r2SCAN predicts that the (103) surface of Pd2Pt3 (space group I4/mmm) has a surface energy of 1.76 J/m2.